Formula	Symmetry	Case	Theory	Remark	Result
ZnSiO3	Pnma	(100) surface, 9.8 Å film	HSE06	-	VBM depth below vacuum 7.3 eV
Mg5RhAg	No. 123	neutral vacancy on the rhodium sublattice, 28-atom cell, from the pure elements	PBEsol	-	ΔE_f 1.7 eV
Y3NiAl3Ge2	P31m	-	r2SCAN+SOC	-	DOS within ~0.4 eV of E_F 0.431 states/eV per atom
Ti6In2Se	No. 225	-	r2SCAN	-	formation energy -0.4 eV per atom
Rh5Co7	No. 156	-	HSE06	-	largest on-site spin moment 2.324 Bohr magnetons
L10 NiFe	P4/mmm	Sb substituting for Fe, 1 in 16	MACE-MPA-0 (machine-learned potential)	-	substitution energy E_sub 0.5 eV
ordered Si0.5Ge0.25Sn0.25	No. 42	-	r2SCAN+rVV10	-	calculated E_LUMO − E_HOMO 0.000 eV
Hf4ZrS8Te2	C2/m	-	BEEF-vdW	doubtful: it includes the strain energy of another functional's geometry	formation energy -1.5 eV per atom